Task: estimate the DFT-r2SCAN result for the (10-10) surface plane of 4H-germanium (H-terminated 10.4 Å slab).
Answer: distance between the slab's top and bottom atomic planes, not counting H 9.118 Å and minimum pair distance r_min (H atoms omitted) 2.436 Å

Task: estimate the DFT-PBEsol result for the (10-10) surface of 2H-SiC in P63mc (16.0 Å film, hydrogen-capped).
Answer: distance between the slab's top and bottom atomic planes, not counting H 14.16 Å and minimum pair distance r_min (H atoms omitted) 1.872 Å

Q: What does DFT-PBE give for the (110) surface plane of zinc-blende Sn0.5Ge0.5 (H-terminated 4.4 Å slab)?
A: The distance between the slab's top and bottom atomic planes, not counting H is 2.129 Å and the minimum pair distance r_min (H atoms omitted) is 2.640 Å.

Task: estimate the DFT-PBEsol result for the (100) surface plane of Si3GeSn2 in Imm2, #44 (H-terminated 8.2 Å slab).
Answer: distance between the slab's top and bottom atomic planes, not counting H 6.286 Å and minimum pair distance r_min (H atoms omitted) 2.342 Å

Task: estimate the DFT-PBEsol result for the (010) surface of SiGe in Imm2 (7.9 Å film, hydrogen-capped).
Answer: distance between the slab's top and bottom atomic planes, not counting H 5.850 Å and minimum pair distance r_min (H atoms omitted) 2.360 Å

Q: What does DFT-PBE give for the (0001) surface of hexagonal diamond Si in P63/mmc (9.5 Å film, hydrogen-capped)?
A: The distance between the slab's top and bottom atomic planes, not counting H is 7.106 Å and the minimum pair distance r_min (H atoms omitted) is 2.355 Å.

Task: estimate the DFT-PBE result for the (10-10) surface plane of ordered Ge0.75Si0.25 in P6_3mc, #186 (H-terminated 10.4 Å slab).
Answer: distance between the slab's top and bottom atomic planes, not counting H 9.231 Å and minimum pair distance r_min (H atoms omitted) 2.421 Å

Task: estimate the DFT-PBEsol result for the (111) surface plane of α-tin (H-terminated 11.3 Å slab).
Answer: distance between the slab's top and bottom atomic planes, not counting H 8.343 Å and minimum pair distance r_min (H atoms omitted) 2.809 Å

Task: estimate the DFT-PBEsol result for the (10-11) surface plane of carbon (C) in R-3, #148 (H-terminated 7.1 Å slab).
Answer: distance between the slab's top and bottom atomic planes, not counting H 6.223 Å and minimum pair distance r_min (H atoms omitted) 1.455 Å

Q: What does DFT-PBEsol give for the (100) surface plane of GeSi5 in Imm2, #44 (H-terminated 7.7 Å slab)?
A: The distance between the slab's top and bottom atomic planes, not counting H is 5.810 Å and the minimum pair distance r_min (H atoms omitted) is 2.343 Å.

Task: estimate the DFT-PBEsol result for the (010) surface plane of ordered Si0.75Ge0.25 in Cc, #9 (H-terminated 13.4 Å slab).
Answer: distance between the slab's top and bottom atomic planes, not counting H 11.29 Å and minimum pair distance r_min (H atoms omitted) 2.315 Å

Q: What does DFT-PBEsol give for the (100) surface plane of ordered Si0.5Sn0.5 in Pmm2, #25 (H-terminated 6.3 Å slab)?
A: The distance between the slab's top and bottom atomic planes, not counting H is 4.306 Å and the minimum pair distance r_min (H atoms omitted) is 2.338 Å.

Task: estimate the DFT-PBEsol result for the (010) surface plane of SnSi2Ge3 in Imm2, #44 (H-terminated 18.2 Å slab).
Answer: distance between the slab's top and bottom atomic planes, not counting H 16.34 Å and minimum pair distance r_min (H atoms omitted) 2.383 Å